Crystal & Space group & Method & Remark & Formation energy [eV per atom] \\
\hline
ordered Ag₂HfS₂Te₀.₅Se₀.₅ & Cm & PET-OMAD-S (machine-learned potential) & - & -0.69 \\
Co₃Ge₂Zn₂ & R3̄m & GGA-PBEsol & - & -0.20 \\
InGeTe3 & P21/m & SOGGA & doubtful: it includes the strain energy of another functional's geometry & -0.10 \\
ordered Mg₀.₇₅Cd₀.₂₅B₂ & P6/mmm & SevenNet-0 (machine-learned potential) & - & -0.02 \\
Ca2NH & R-3m & HSE & - & -0.79 \\
ordered ZnSiP₁.₅Sb₀.₅ & C2 & r2SCAN+rVV10 & - & -0.25 \\
Cs₂PdSe₂ & Pbam & r²SCAN & - & -1.05 \\
O₂Zr₃ & R3̄c & GGA-PBEsol & - & -2.23 \\